Calculated properties

Compound & Space group & Case & Theory & Remark & Result \\
\hline
3C-SiC & F-43m & Mo on Si's site, 3C polytype, charge +1, spin 1/2, about D2d symmetry, nucleus: Mo with 4 C at 1.98 Å, part of the defect and with the most spin & HSE06 hybrid DFT & - & Voronoi spin population of the atom 0.787 electrons; integrated s spin density inside the atomic PAW sphere 0.005 electrons; p contribution to the site's PAW-sphere spin magnetisation -0.004 electrons; atomic d spin population ρd (PAW sphere) 0.698 electrons \\
m-HfO2 & - & complex of Al at the Hf position and La at the Hf position, charge -1, spin 1/2, about C1 symmetry, nucleus: Hf with 7 O at 2.02 to 2.32 Å, 2.13 Å from the atom with the most spin & HSE06 hybrid DFT & this charge is never the stable one & Voronoi spin population of the atom -0.017 electrons; integrated s spin density inside the atomic PAW sphere -0.001 electrons; p contribution to the site's PAW-sphere spin magnetisation -0.001 electrons; atomic d spin population ρd (PAW sphere) -0.016 electrons \\
alpha-quartz SiO2 & P3221 & Mg on Si's site next to interstitial Cu, charge +2, spin 3/2, about C1 symmetry, nucleus: O with 1 Si at 1.62 Å, 1 Mg at 1.91 Å and 1 Cu at 1.92 Å, 3.24 Å from the atom with the most spin & r²SCAN on HSE06 geometries & - & Voronoi spin population of the atom 0.132 electrons \\
ZrHfO4 & #7 & complex of Mg at the Hf position and W at the Hf position, polar orthorhombic phase, Hf and Zr in alternate (001) planes, charge -2, spin 1, about C1 symmetry, nucleus: Zr with 7 O at 2.03 to 2.26 Å, 3.4 Å from the atom with the most spin & DD-PBE0 on HSE06 geometries & - & Voronoi spin population of the atom 0.006 electrons \\
GaAs & - & complex of a Ga-on-As antisite and Zn at the Ga position, charge 0, spin 1/2, about Cs symmetry, nucleus: Ga with 3 As at 2.42 to 2.47 Å and 1 Ga at 2.50 Å, 2.5 Å from the atom with the most spin, mean of 2 alike & PBEsol on HSE06 geometries & probably depends on the cell's size & Voronoi spin population of the atom 0.092 electrons \\
tetragonal SrTiO3 & I4/mcm & Co on Ti's site, charge 0, spin 1/2, about C1 symmetry, nucleus: Co with 6 O at 1.82 to 1.95 Å, part of the defect and with the most spin & DD-PBE0 on HSE06 geometries & some of the distortion may be the host's own & Voronoi spin population of the atom 0.920 electrons \\
GaN & - & Au interstitial defect, charge +2, spin 1/2, about Cs symmetry, nucleus: Ga with 4 N at 1.90 to 2.01 Å and 1 Ga at 2.73 Å, 5.69 Å from the atom with the most spin & DD-PBE0 on HSE06 geometries & - & Voronoi spin population of the atom 0.000 electrons \\
Si & - & complex of substitutional Pt and a Li interstitial defect, charge 0, spin 1/2, about C1 symmetry, nucleus: Si with 1 Pt at 2.35 Å, 3 Si at 2.35 to 2.39 Å and 1 Li at 2.66 Å, 2.35 Å from the atom with the most spin & PBEsol on HSE06 geometries & the ground state is unsure & Voronoi spin population of the atom 0.098 electrons \\
hexagonal La2O3 & - & complex of Zr at the La position and a H interstitial defect, charge +1, spin 1/2, about C1 symmetry, nucleus: La with 7 O at 2.33 to 2.94 Å and 1 H at 2.71 Å, 2.71 Å from the atom with the most spin & r²SCAN on HSE06 geometries & this charge is never the stable one & Voronoi spin population of the atom 0.035 electrons \\
zinc blende SiGe & - & complex of Sn at the Ge position and the Si vacancy, an ordered alloy, charge +1, spin 1/2, about Cs symmetry, nucleus: Sn with 3 Si at 2.68 to 2.71 Å, part of the defect, 3.21 Å from the atom with the most spin & DD-PBE0 on HSE06 geometries & sensitive to the k-mesh & Voronoi spin population of the atom 0.004 electrons \\
AlN & - & Au at the Al position, charge +1, spin 3/2, about C3v symmetry, nucleus: Au with 4 N at 2.11 to 2.12 Å, part of the defect and with the most spin & r²SCAN on HSE06 geometries & - & Voronoi spin population of the atom 0.808 electrons \\
monoclinic ZrO2 & P21/c & C on O's site next to Hf on Zr's site, charge +3, spin 1/2, on the O site with 3 Zr at a mean 2.09 Å, about C1 symmetry, nucleus: Hf with 6 O at 2.03 to 2.30 Å and 1 C at 2.46 Å, part of the defect, 2.46 Å from the atom with the most spin & DD-PBE0 on HSE06 geometries & - & Voronoi spin population of the atom 0.050 electrons \\
tetragonal rutile SnO2 & - & Mn at the Sn position, charge -1, spin 2, about C2h symmetry, nucleus: Mn with 6 O at 1.95 to 2.12 Å, part of the defect and with the most spin & PBEsol on HSE06 geometries & - & Voronoi spin population of the atom 3.567 electrons \\
MgO & - & complex of F at the O position and Ti at the Mg position, charge +1, spin 1, about C4v symmetry, nucleus: F with 5 Mg at 2.10 to 2.22 Å and 1 Ti at 2.24 Å, part of the defect, 2.24 Å from the atom with the most spin & HSE06 hybrid DFT & - & Voronoi spin population of the atom 0.054 electrons; p contribution to the site's PAW-sphere spin magnetisation 0.009 electrons \\
zinc-blende GaP & F-43m & Li on Ga's site, charge -1, spin 1/2, about C3v symmetry, nucleus: Ga with 4 P at 2.34 to 2.38 Å, 2.34 Å from the atom with the most spin, mean of 3 alike & DD-PBE0 on HSE06 geometries & - & Voronoi spin population of the atom 0.004 electrons \\
diamond-cubic Ge & Fd-3m & interstitial Zn, at the measured lattice, charge +1, spin 1/2, about Td symmetry, nucleus: Ge with 4 Ge at 2.44 to 2.45 Å, 10.11 Å from the atom with the most spin, mean of 12 alike & DD-PBE0 on HSE06 geometries & probably depends on the cell's size & Voronoi spin population of the atom 0.005 electrons \\
alpha-Al2O3 & - & Mo interstitial defect, charge +1, spin 1/2, about Ci symmetry, nucleus: Mo with 6 O at 2.12 to 2.14 Å and 2 Al at 2.26 Å, part of the defect and with the most spin & PBEsol on HSE06 geometries & - & Voronoi spin population of the atom 0.724 electrons \\
β-Si3N4 & - & complex of Ge at the Si position and Hf at the Si position, charge -1, spin 1/2, about C1 symmetry, nucleus: Si with 4 N at 1.65 to 1.74 Å, 3.09 Å from the atom with the most spin & PBEsol on HSE06 geometries & this charge is never the stable one & Voronoi spin population of the atom 0.014 electrons \\
zircon (ZrSiO4) & - & complex of La at the Zr position and the O vacancy, charge +2, spin 1/2, about C1 symmetry, nucleus: Si with 4 O at 1.60 to 1.65 Å, 1.65 Å from the atom with the most spin & PBEsol on HSE06 geometries & the defect's images may have set the spin's place & Voronoi spin population of the atom -0.006 electrons \\
zircon-type HfSiO4 & - & complex of F at the O position and Y at the Hf position, charge +1, spin 1/2, about Cs symmetry, nucleus: O with 1 Si at 1.61 Å, 1 Y at 2.20 Å and 1 Hf at 2.23 Å, 2.98 Å from the atom with the most spin, mean of 2 alike & r²SCAN on HSE06 geometries & - & Voronoi spin population of the atom 0.037 electrons \\
cubic Y2O3 & Ia-3 & Ge on Y's site next to a vacancy of Y, charge -1, spin 1/2, on the Y site with 6 O at a mean 2.28 Å and the Y site with 6 O at a mean 2.28 Å, about C1 symmetry, nucleus: Y with 6 O at 2.20 to 2.49 Å, 2.21 Å from the atom with the most spin & r²SCAN on HSE06 geometries & this charge is never the stable one & Voronoi spin population of the atom -0.013 electrons \\